Calculated properties

α-Al2O3, F–Ca defect pair (FO–CaAl), charge -2, atom: Ca with 5 O at 2.11 to 2.42 Å and 1 F at 2.18 Å, part of the defect | r²SCAN | QTAIM atomic charge of Ca in the ground state: 1.44 e
h-BN (P63/mmc), C–Be defect pair (CB–BeB), at the measured lattice, charge -1, spin 1/2, about Cs symmetry, nucleus: B with 3 N at 1.41 to 1.48 Å, 2.47 Å from the atom with the most spin | r²SCAN on HSE06 geometries | boron-11 quadrupole coupling constant (QCC): 3.13 MHz | spin-up minus spin-down electron count in the atom's Voronoi cell: 0.084 electrons
monoclinic ZrO2 (P21/c), Ge on Zr's site next to Hf on Zr's site, charge -1, spin 1/2, about C1 symmetry, nucleus: Hf with 7 O at 2.04 to 2.27 Å, part of the defect, 3.06 Å from the atom with the most spin | PBEsol on HSE06 geometries (remark: this charge is never the stable one) | spin-up minus spin-down electron count in the atom's Voronoi cell: 0.002 electrons
reaction Ni(dmap)2* → Ni(dmap)* + dmap* on Al-terminated NiAl(100), dmap: 1-dimethylamino-2-propoxide | optB88-vdW//rev-vdW-DF2 (remark: the same calculation in rev-vdW-DF2 missed its lab check; a bond is so stretched that an adsorbate may be little more than its pieces) | activation energy from the adsorbed reactant: 0.17 eV
amorphous In-Ga-Zn oxide (In:Ga:Zn = 1:2:1), Ga atom (bonded to 5 O; 3.76 Å from the defect) at an O vacancy (charge 0; the missing O was bonded to 1 In and 2 Ga; nearest metals Ga at 1.4 Å, Ga at 1.5 Å, In at 3.3 Å, In at 3.4 Å and Ga at 3.5 Å) | r²SCAN (remark: such values missed their lab check; a learned potential made the glass; includes a lasting rearrangement of the glass; the sign means little, as η is near 1) | C_Q(⁷¹Ga): -23.0 MHz | quadrupolar asymmetry: 0.92
fluorinated (-111)-oriented slab of monoclinic ZrO2 with 18.0 × 10¹⁴ fluorine atoms per cm², reaction Zr* + 4 F* + 3 Si(CH3)3(OCH3)(g) → Zr vacancy + ZrF(OCH3)3(g) + 3 SiF(CH3)3(g) at a top Zr atom (originally bonded to 6 F; already out on the surface, 6.4 Å from its lattice site), for a reconstructed variant of the surface, lateral cell area 1.33 nm² | r²SCAN+rVV10 (remark: this method missed its lab check on which materials etch; the surface has many rebuilt forms, and lower ones may exist; the surface is metastable, as it has a lower form) | ΔE_overall per atom removed: 2.25 eV
bulk Y2O3 (Ia-3), etch reaction 1/2 Y2O3(s) + 3 HCl(g) + CH3CN(g) → YCl3(CH3CN)(g) + 1.5 H2O(g) | r²SCAN+rVV10 | ΔE_overall per atom removed: -0.16 eV
bare Cu(111) slab, surface Cu atom (bonded to 9 Cu, and to N of the adsorbate; 0.2 Å above the adsorbate-free surface's top heavy atom; one of 2 alike) beside the adsorbed product of the step Ta(NMe2)5 → Ta(NMe2)4* + NMe2*, 1.14 nm⁻² coverage | RPBE ΔSCF on r²SCAN+rVV10 geometries (remark: its lab check passed, but had no case like this; the product may have lower forms) | Cu 2p3/2 BE (vs. EF, one-point calibration to experiment): 932.45 eV | Cu 2p3/2 core-level shift with respect to the substrate line: -0.36 eV
W (Im-3m), interstitial O paired with Al substituting for W, 108-site cell, 1.76 Å separation, no common host neighbours, O with 5 W neighbours | r²SCAN | change in relaxation volume upon pair formation: -3.6 Å³ | maximum displacement d_max of the host atoms: 0.21 angstrom | q_Bader(Al): 1.92 e | shortest Al-W interatomic distance: 2.60 angstrom | displacement of Al from the ideal lattice site: 0.39 angstrom | q_Bader(O): -1.46 e
4H-SiC (P63mc), F–Al defect pair (F(i)–Al(Si)), at the h site of Si, total magnetic moment 1 μ_B for q = -1 and 0 μ_B for q = -2 | HSE06 + one-dimensional multiphonon theory (remark: one charge is never the lowest (negative U); the pair isn't bound at some charges; from an extrapolated curve; near or past the s-wave limit, so it only shows fast capture; such values missed their lab check badly, and real capture can be far faster) | σp (direct multiphonon, 300 K, q = -2): 4.3e-13 cm² | σp (direct multiphonon, 150 K, q = -2): 7.3e-13 cm² | σp (direct multiphonon, 450 K, q = -2): 3.6e-13 cm² | Cp (300 K, direct multiphonon capture, defect charge q = -2 before capture): 3.9e-06 cm³/s | Ea(σp) near 300 K, q = -2 before capture: -0.01 eV
SiO2(101) (α-cristobalite, 4.9 F nm⁻²), N atom (bonded to 2 C and Si) of intact adsorbed SiMe2(NMe2)2, 0.61 nm⁻² coverage | r²SCAN+rVV10 | d(N–C): 1.45 angstrom | d(N–Si): 1.71 angstrom | height h above the top non-H atom of the adsorbate-free slab: 3.1 angstrom
Ge-Si bond breaking by HF2⁻(aq) in SiGe modeled as a Ge(OH)F2-SiH3 cluster, 3 additional explicit water molecules, 1 M etchant, associative mechanism | ωB97M-V/C-PCM//B3LYP-D4 (remark: this method missed its lab check; the change with temperature is unreliable; ωB97M-V's barriers for Ge and SiGe are far above those from measured etch rates) | log10 of the reaction rate per bond in 1/s from the Eyring equation at 80 °C with 1 M etchant: -9.7
ordered In0.5Al0.5P (P-4m2), Be replacing In (BeIn) | r²SCAN with HSE06 band edges + a hydrogenic model with r²SCAN's band mass (remark: this method missed its lab check) | acceptor level (0/−1) above Ev: 0.06 eV | acceptor level (0/−1) below Ec: 2.21 eV
InP, As replacing In (AsIn), defect charge +1, spin moment 1 μB, phonon-electron scattering not included | r²SCAN + T-matrix and Boltzmann transport (remark: this method missed its lab check on dopants that give free carriers; the defect's scattering is probably a little low; leaves out scattering by the defect's spin or reorientation) | defect concentration at which κ_latt(300 K) is 10% below its defect-free value: 1.1e+18 cm^-3 | defect concentration at which κ_latt(300 K) is 50% below its defect-free value: 2.3e+19 cm^-3
silicon dangling bond with two N neighbors and one O neighbor, near the interface between Si(001) and Si4O5N2, 1.9 Å into the amorphous Si4O5N2 from interface 1, total charge 0, reaction: Si-H + H2S → Si-SH + H2 | HSE06 (remark: one path at one site in one model; an end point may not be fully relaxed; not checked against measurements) | ΔE‡ (forward): 2.30 eV
amorphous Sc2O3, reaction Sc-O + HF → Sc-F + H-O of one molecule with one Sc-O bond, lowest found in a search over such bonds | r²SCAN on r²SCAN+rVV10 geometries (remark: the same calculation in r2SCAN+rVV10 missed its lab check on reaction energies; a learned potential made the glass; the search is unsure in glasses with a metal; the attacked bond doesn't fully break) | E(product) − E(empty glass) − E(free molecule): -1.76 eV
surface reaction Al(CH3)2Cl(ads) → Al(CH3)2(ads) + Cl(ads) on Al/Sc-terminated Al3Sc(111) initially covered with CH3 at 8.6 per nm², 1.16 nm² of surface per periodic cell | optB88-vdW//rev-vdW-DF2 (remark: the same calculation in rev-vdW-DF2 missed its lab check on clean surfaces' barriers) | activation energy from the adsorbed reactant: 1.45 eV | apparent activation barrier, referenced to the gas-phase reactant: 0.64 eV
clean Si0.75Ge0.25(001)(2×1), gain peak (mostly the Si-H stretch of SiH bonded to three Si) in the infrared difference spectrum (after less before, reacting groups only, field normal to the surface, 20 cm-1 line width) of the step AsH3(g) → AsH2* + H* (at the two atoms of one dimer (bare Si and bare Si)), cell covering 2.4 square nanometres | r²SCAN+rVV10 (remark: not checked against measurements; the product may have lower forms) | ΔIIR gained per cell (equal-height single line): 13 km/mol
gaseous CCl, name: chloromethylidyne radical | G0W0@ωB97X-D3(BJ)//ωB97X-D3(BJ) (remark: not checked against measurements) | electron binding energy of occupied level 1, numbered downward from the highest with degenerate levels taken together: 9.2 eV | electron binding energy of occupied level 2, numbered downward from the highest with degenerate levels taken together: 12.3 eV | electron binding energy of occupied level 3, numbered downward from the highest with degenerate levels taken together: 13.2 eV | electron binding energy of occupied level 4, numbered downward from the highest with degenerate levels taken together: 13.9 eV | electron binding energy of occupied level 5, numbered downward from the highest with degenerate levels taken together: 14.4 eV | electron binding energy of occupied level 6, numbered downward from the highest with degenerate levels taken together: 14.8 eV
Hf-O bond breaking by HF(aq) in HfO2 modeled as a Hf(OH)3-OHf(OH)3 cluster, 1 further explicit water, 1 mol/L etchant, metal-first pathway (the new group binds the metal first) | LC-ωPBE-D3(BJ)/SMD//B3LYP-D4 (remark: this method missed its lab check; includes the metal's uptake of water; the metal may hold too few waters; forms with a further bridge, which can be much lower, were left out) | Gibbs energy change ΔG for forming the prereaction complex from the separated reactants at 25 °C: -22.4 kJ mol⁻¹ | ΔG at 25 °C from the separated reactants to the first transition state (Hf–F bond formation with hydrogen transfer): -7.3 kJ mol⁻¹ | ΔG(INT1) at 25 °C relative to separated reactants (scissile bond intact, incoming non-water ligand coordinated to the metal): -84.5 kJ mol⁻¹ | ΔG‡(TS2, H transfer) measured from the separated reactants at 25 °C: -42.6 kJ mol⁻¹ | Gibbs energy of the 2nd intermediate with respect to the infinitely separated reactants at 25 °C (bond retained, new group other than water coordinated to the metal): -85.7 kJ mol⁻¹ | ΔG‡ for Hf-O bond cleavage via TS3 measured from the separated reactants at 25 °C: -18.9 kJ mol⁻¹
amorphous In-Zn-O with In:Zn = 1:3, O atom (bonded to 4 Zn; 3.19 Å from the defect) at an O vacancy (charge 0; the missing O was bonded to 1 In and 3 Zn; nearest metals In at 1.7 Å, Zn at 1.8 Å, Zn at 2.1 Å, Zn at 2.5 Å and In at 3.3 Å) | LAK on r²SCAN geometries (remark: such values missed their lab check; a learned potential made the glass; it may ionize in a larger cell) | NQCC C_Q for ¹⁷O: -1.74 MHz
ZrO2/SiO2 on Si(001), Si atom (bonded to 3 Si at 2.35 to 2.42 Å; 0.0 Å from the defect's centre; 0.4 Å into the Si from the Si/SiO2 interface at the channel's lower face) at a Si dangling bond (backed by three Si) (charge -1; 0.4 Å into the Si from the Si/SiO2 interface at the channel's lower face) in a stack | HSE06 (remark: one small model of the interface) | Si IAO charge (ground state): -0.34 e
upper-layer-shifted ZrSSe/ZrS2 bilayer, 7/12 of the long diagonal from AbC CbA, with ZrSSe on top ordered S-Zr-Se from the bottom, lateral sites named A, B, C from below, anions in upper case, cations in lower case, layers strained to a common in-plane lattice, AbC AcB at 1/3 | r²SCAN+rVV10 (remark: not checked against measurements) | energy referenced to the AbC AcB stacking order: 6.09 meV per unit cell | interlayer spacing d (between the facing atomic planes): 3.111 angstrom | electrostatic potential offset between vacuum plateaus (top minus bottom): -63.5 mV
otherwise H-saturated Si(110) surface, band of the bend of SiH bonded to three Si (2 modes per cell) at the reacting site before the step Cl* + H* → HCl(g) (at two top atoms that face each other across a trough (Ge-Cl and Ge-H)), cell covering 1.3 square nanometres | GGA-PBEsol (remark: not checked against measurements) | out-of-plane IR intensity per cell: 1.1 km/mol
HfO2 (Pca21), F–F defect pair (FO–FO), charge +1, spin 1/2, on the O site with 3 Hf at a mean 2.10 Å and the O site with 3 Hf at a mean 2.10 Å, about C1 symmetry, nucleus: Hf with 7 O at 2.05 to 2.23 Å, 3.34 Å from the atom with the most spin | HSE06 (remark: hardly checked against measurements for such a metal; this charge is never the stable one; the electron may be partly the host's own; the orbital term is left out, and may be large; the isotropic part lacks core polarization) | hafnium-177 hyperfine interaction tensor eigenvalue closest to zero: 33.6 MHz | hafnium-177 hyperfine interaction tensor eigenvalue with the middle absolute value: 35.8 MHz | largest-magnitude principal value of the ¹⁷⁷Hf hyperfine tensor: 37.1 MHz
amorphous Ga-Zn-O with Ga:Zn = 1:2, O atom (bonded to 2 Ga and 1 Zn; to 2 Ga and 2 Zn without the defect; 3.88 Å from the defect) at an O vacancy (charge 0; the missing O was bonded to 4 Zn; nearest metals Zn at 1.5 Å, Zn at 1.6 Å, Zn at 1.9 Å, Zn at 2.2 Å and Zn at 3.1 Å) | LAK on r²SCAN geometries (remark: such values missed their lab check; a learned potential made the glass) | NQCC C_Q for ¹⁷O: -3.71 MHz
gaseous GaCl2(hmds), name: (bis(trimethylsilyl)amido)dichlorogallium | binary-encounter-Bethe (BEB) theory on Hartree-Fock orbitals with an ωB97M-V threshold (remark: not checked against measurements) | total electron-impact ionization cross section at 10 eV: 0.145 Å² | total electron-impact ionization cross section at 12 eV: 0.497 Å² | total electron-impact ionization cross section at 15 eV: 3.02 Å² | total electron-impact ionization cross section at 20 eV: 10.7 Å² | total electron-impact ionization cross section at 30 eV: 21.7 Å² | total electron-impact ionization cross section at 50 eV: 30.8 Å²
amorphous indium gallium zinc oxide (In:Ga:Zn = 1:1:2 in atomic ratio) with interstitial hydrogen, structure 3, 162 atoms per cell, EF = EC, μ = ½E(H2) | r²SCAN (remark: a learned potential made the glass; the activation energy is too high, to judge by measurements) | formation plus migration energy for long-range diffusion, from the lowest-energy site, charge state +1: -0.15 eV
gaseous InH(NH2)2, name: diamidohydridoindium | G0W0@ωB97X-D3(BJ)//ωB97X-D3(BJ) | electron binding energy of occupied level 1, numbered downward from the highest with degenerate levels taken together: 9.0 eV
hexagonal La2O3 (P-3m1), O–Y defect pair (O(i)–Y(La)), charge -1, spin 1/2, about Cs symmetry, nucleus: O with 1 O at 2.09 Å and 5 La at 2.35 to 3.22 Å, 2.09 Å from the atom with the most spin | PBEsol on HSE06 geometries (remark: this charge is never the stable one) | isotropic part of the ¹⁷O hyperfine tensor: -86.4 MHz | anisotropic ¹⁷O hyperfine coupling constant b (A∥ = a + 2b): -60.5 MHz | ¹⁷O CQ: -6.10 MHz | spin-up minus spin-down electron count in the atom's Voronoi cell: 0.403 electrons
SiHCl3* → SiHCl2* + Cl* on Br-precovered, Si-terminated TaSi2(10-12) (7.9 Br/nm²), 1.53 nm² of surface per periodic cell | r²SCAN+rVV10//rev-vdW-DF2 (remark: the same calculation in rev-vdW-DF2 missed its lab check on clean surfaces' barriers; the surface itself rearranges; the layer rearranges into a lower form than its reference; the layer rearranges into a higher form than its reference, and a lower one may exist; the layer has a lower arrangement that the search missed; may include a further rebuilding of the surface; only an estimate, as no saddle converged) | reverse activation barrier from the separately adsorbed products: 1.57 eV
the aqueous cleavage of the Si-H bond of SiH2(NH2)-H (a cluster model of hydrogen-rich nitride or polysilazane) by OH⁻, 3 further explicit waters, etchant at 1 mol/L, associative path | r²SCAN-D4/SMD//B3LYP-D4 (remark: this method missed its lab check; the change with temperature is unreliable) | log10 of the reaction rate per bond in 1/s from the Eyring equation at 80 °C with 1 M etchant: 5.4